Simulation summary

We ran PBEsol on the (10-10) surface of AsS2Y3 in #164 (film thickness 6.8 Å) and found that its calculated band-gap energy is 0.00 eV.
When MgS4Zn3 in #8 is calculated with r2SCAN, the cell parameter a is 14.28 Å, the unit-cell parameter b is 3.857 Å and the unit-cell parameter c is 6.686 Å.
When the Cu_Au defect (site 2 of 2) in Au2RhSc in #119 (1 out of 16) is calculated with rev-vdW-DF2 (remark: doubtful: it includes the strain energy of another functional's geometry), the ΔE_sub is 0.55 eV.
When the (101) surface of Co2MoTi3 in #123 (film thickness 5.7 Å) is calculated with r2SCAN, the E_vac − EF is 4.05 eV.
When the (110) surface of Pb2S3SeSn2 in #99 (film thickness 5.9 Å) is calculated with HSE06, the ionization potential is 4.73 eV.
When the Mn_Fe defect (site 4 of 5) in B4Co3Fe5 in #8 (1 out of 15) is calculated with r²SCAN+rVV10, the DOS near EF (about ±0.4 eV) is 0.531 states/eV per atom, the spin polarisation near the Fermi level is -50.11 %, the M_tot per cell is 47.73 Bohr magnetons and the largest atomic spin magnetic moment is 2.739 Bohr magnetons.
We ran PBEsol on the v_Ta^0 defect (site 1 of 3) in C8NbTa4V3 in #25 (pure-element reservoirs, 32-atom supercell) and found that its energy of formation is 4.89 eV.
We ran HSE06 on N5Nb4V in #187 and found that its DOS near EF (about ±0.4 eV) is 0.059 states/eV per atom.
We ran PBEsol on the V_Sc^0 defect (site 2 of 2) in Al2N3Sc in #156 (pure-element reservoirs, 48-atom supercell) and found that its energy of formation is 9.76 eV.
We ran PBEsol on CsNa5Bi2 in P3m1 and found that its heat of formation is -0.37 eV per atom.
When Cu2MoTi3 in #123 is calculated with LDA, the calculated band-gap energy is 0.00 eV.
We ran optB88-vdW on the Pb_Hf defect in GaHf2N in #166 (1 out of 14) and found that its DOS near EF (about ±0.4 eV) is 0.366 states/eV per atom.
We ran SevenNet-0 (machine-learned potential) on the F_O defect in Bi3OSe3 in #176 (1 out of 4) and found that its ΔE_sub is -0.73 eV.
We ran PBEsol on C2TiV in #194 and found that its DOS near EF (about ±0.2 eV) is 0.670 states/eV per atom, its shear modulus (VRH average) is 141.5 GPa, its polycrystalline Young's modulus (Hill) is 366.0 GPa, its elastic tensor component C11 is 528.0 GPa, its elastic tensor component C12 is 148.3 GPa and its elastic tensor component C13 is 210.2 GPa.
When the Ni_Pt defect (4-fold site) in CuGe4Pt3Y2 in #21 (1 out of 9) is calculated with LDA, the DOS near EF (about ±0.4 eV) is 0.435 states/eV per atom.
We ran MS-B86bl on the Zn_Pd defect in As2CoPd2Rh in #115 (1 out of 8) and found that its DOS near EF (about ±0.4 eV) is 0.390 states/eV per atom.